Simulation summary

When PtNi4 (space group I4/m) (+2.4% biaxial strain in the (001) plane, other dimensions held) is calculated with v2-sregTM, the net moment is 0.64 μB/atom.